According to rev-vdW-DF2, a cyclopentadienyl (Cp) adlayer on Ru(0001) (cell cross-section 1.59 nm^2) (remark: not checked against measurements) has an E_form per adsorbate (mean, 0.6 nm⁻², reference states CH₄(g), H₂(g)) of 3.54 eV, an E_form per adsorbate (mean, 1.3 nm⁻², reference states CH₄(g), H₂(g)) of 3.57 eV, an E_form per adsorbate (mean, 1.9 nm⁻², reference states CH₄(g), H₂(g)) of 3.65 eV, an E_form per adsorbate (mean, 2.5 nm⁻², reference states CH₄(g), H₂(g)) of 3.74 eV, an E_form per adsorbate (mean, 3.1 nm⁻², reference states CH₄(g), H₂(g)) of 4.02 eV and an E_form per adsorbate (mean, 4.4 nm⁻², reference states CH₄(g), H₂(g)) of 4.73 eV.
At the r2SCAN+rVV10//rev-vdW-DF2 level, Mo(110) slab with a CH₃C adsorbate layer (cell cross-section 1.12 nm^2) (remark: a forced packing, past saturation) shows an E_form per adsorbate (mean, 11.6 nm⁻², reference states CH₄(g), H₂(g)) of 1.98 eV.
According to RPBE//rev-vdW-DF2, an adlayer of Cp on Si-terminated C54-TiSi2(111) (cell cross-section 1.82 nm^2) (remark: not checked against measurements; lies above a mixture of thinner and denser layers in rev-vdW-DF2) has an E_form per adsorbate (mean, 2.8 nm⁻², reference states CH₄(g), H₂(g)) of 6.99 eV.
According to RPBE//rev-vdW-DF2, the (111) facet of NiSi, Ni/Si-terminated, with adsorbed Ni atoms (cell cross-section 1.16 nm^2) (remark: not checked against measurements; the surface itself rearranges; lies above a mixture of thinner and denser layers in rev-vdW-DF2; may be far too high, as forms that rebuild the surface were set aside) has an E_f per adsorbate at 13.0 nm⁻² (average, referenced to bulk Ni) of -0.10 eV.